Computed values

Within r²SCAN+DMFT at 600 K with a fixed double counting, Cr<sub>3</sub>GeC [Cmcm] (double counting: fixed, bands: r2scan, kelvin: 600) is found to have a relative DMFT spectral weight of the magnetic ions at the poorer gap edge (taken as 0 for no gap or a gap set by a wide band) of 0.00 %.
intermetallic Sr<sub>2</sub>PbSn [Amm2] was studied in DFT (r2SCAN), where its shear modulus of elasticity equals 21 GPa and its Young's modulus equals 53 GPa.
the barium manganese fluoride Ba<sub>2</sub>MnF<sub>7</sub> [P-1] was studied in r²SCAN+U, where its density equals 4.85 g cm⁻³ and its E<sub>hull</sub> (compound itself excluded from the hull) equals 1 meV/atom.
Within DFT (r2SCAN), the vanadium manganese carbide V<sub>7</sub>Mn<sub>5</sub>C<sub>4</sub> [P4/mmm] is found to have a shear modulus of elasticity of 119 GPa and a Young's modulus of 285 GPa.
intermetallic W<sub>3</sub>CrPt<sub>8</sub> [Cmmm] was studied in DFT (r2SCAN), where its compression modulus equals 286 GPa.
Within DFT (PBEsol), the lanthanum cobalt silicide LaCo<sub>9</sub>Si<sub>4</sub> [I4/mcm] is found to have a shear modulus of elasticity of 77 GPa and a Young's modulus of 205 GPa.
The (20-1) surface of SbBr [P21/m] was studied in r²SCAN+rVV10, where its E<sub>surf</sub> equals 0.14 J/m^2.
The (110) surface of ScKr2F7 [P4mm] was studied in DFT (r2SCAN), where its E<sub>surf</sub> equals 0.20 J/m^2.
Within r²SCAN+U, the copper osmium oxide CuOsO<sub>3</sub> [C2/m] is found to have an E<sub>form</sub> of -0.90 eV per atom.
the gallium boride GaB [P-3] was studied in DFT (r2SCAN), where its volume per atom equals 12.4 Å^3/atom.
Within DFT (r2SCAN), Cu2RuO4 [P2/m] is found to have a magnetic moment of 0.00 Bohr magnetons per atom.
Within vdW-DF-cx, the gallium selenide GaSe [Pa-3] is found to have a magnetic moment of 0.00 Bohr magnetons per atom.
the chromium aluminum carbide CrAl<sub>3</sub>C<sub>3</sub> [R3m] was studied in DFT (PBEsol), where its shear modulus of elasticity equals 68 GPa and its Young's modulus equals 180 GPa.
α-BeH2 [Ibam] was studied in r²SCANh, where its E<sub>form</sub> equals -0.10 eV per atom. As measured, BeH2 (phase not stated) has a formation enthalpy of -0.0665 eV/atom (298.15 K).
Within r²SCAN+U, ZnSc<sub>2</sub>GeO<sub>6</sub> [P-1] is found to have an E<sub>form</sub> of -2.89 eV per atom.
Cr2TiO6 [P42/mnm] was studied in r²SCAN+U, where its density equals 4.66 g cm⁻³ and its DOS at the Fermi level equals 0.191 per eV per atom.
Within DFT (r2SCAN), MnCo<sub>2</sub>CuInSi [R3m] is found to have a volume per atom of 13.5 Å^3/atom.
Within r²SCAN+U, the copper gallium chromium oxide Cu<sub>7</sub>GaCr<sub>6</sub>O<sub>14</sub> [R-3] is found to have a compression modulus of 171 GPa.
Within r²SCAN+DMFT at 600 K with a fixed double counting, intermetallic Mn<sub>2</sub>TiSn [Fm-3m] (double counting: fixed, bands: r2scan, kelvin: 600) is found to have a relative DMFT spectral weight of the magnetic ions at the poorer gap edge (taken as 0 for no gap or a gap set by a wide band) of 0.00 %.
Within DFT (r2SCAN), Mn3FeBe2B4 [Amm2] (remark: the magnetic order is undecided) is found to have a magnetic moment of 0.00 Bohr magnetons per atom.
K7P3 [R-3m] was studied in r²SCAN+rVV10, where its density equals 1.91 g cm⁻³, its E<sub>hull</sub> (compound itself excluded from the hull) equals 20 meV/atom and its cohesive energy equals 2.11 eV per atom.
the tin telluride Sn<sub>5</sub>Te<sub>4</sub> [P3m1] was studied in r²SCAN+rVV10, where its E<sub>form</sub> equals -0.24 eV per atom.
the terbium titanium vanadium nitride TbTiVN<sub>4</sub> [Pna2<sub>1</sub>] was studied in DFT (r2SCAN), where its E<sub>form</sub> equals -1.40 eV per atom.
the strontium zinc phosphide Sr<sub>5</sub>ZnP<sub>4</sub> [Pnma] (no spin) was studied in DFT (r2SCAN), where its calculated bandgap equals 1.02 eV.
Within DFT (r2SCAN), the tantalum molybdenum carbide TaMo<sub>4</sub>C [P4mm] is found to have a magnetic moment of 0.00 Bohr magnetons per atom.
the vanadium selenide V<sub>2</sub>Se<sub>9</sub> [C2/c] was studied in r²SCAN+rVV10, where its shear modulus of elasticity equals 8 GPa and its Young's modulus equals 22 GPa.
In<sub>3</sub>AsS<sub>6</sub> [C2/c] was studied in r²SCAN+rVV10, where its density equals 4.28 g cm⁻³, its E<sub>hull</sub> (compound itself excluded from the hull) equals 26 meV/atom and its cohesive energy equals 3.54 eV per atom.
Nb6Mn6BeSi3As2 [P-6] was studied in DFT (r2SCAN), where its compression modulus equals 157 GPa.
La<sub>2</sub>PdSiO<sub>6</sub> [Pnma] was studied in r²SCAN+rVV10, where its E<sub>form</sub> equals -2.97 eV per atom.
Bi2Al4O8(O2) [Pnma] (no spin) was studied in r²SCAN+rVV10, where its volume per atom equals 11.6 Å^3/atom.
Within DFT (r2SCAN), the scandium aluminum titanium oxide ScAlTiO<sub>5</sub> [Pnnm] is found to have an E<sub>form</sub> of -3.44 eV per atom.
Be<sub>2</sub>InSi<sub>2</sub>N<sub>5</sub> [Pc] was studied in DFT (r2SCAN), where its density equals 4.61 g cm⁻³, its E<sub>hull</sub> (compound itself excluded from the hull) equals 66 meV/atom and its cohesive energy equals 5.40 eV per atom.